When LaLuO3 in Imma is calculated with MACE-MPA-0 (machine-learned potential), the formation energy is -3.70 eV per atom. When CsMgF3 in Pm-3m is calculated with PBEsol, the volume is 14.6 Å³ per atom.